Simulation summary

According to r²SCAN+rVV10, a ferroelectric Pca2_1 Hf0.5Zr0.5O2(001) film sandwiched between Mo(111) electrodes under short-circuit conditions (8 cation planes thick, ordered alloy, bcc Mo strained to fit the film, abrupt single-domain model, polarization counted from cubic fluorite, at the interface that the polarization points toward) (remark: not checked against measurements; the electrode is strained by up to 6.3%; an electrode reconstructed) has an areal density of contacts from the film's Zr to the electrode's Mo of 16.4 per nm², a shortest length of contacts from the film's Zr to the electrode's Mo of 2.81 Å and a mean length of contacts from the film's Zr to the electrode's Mo of 3.28 Å.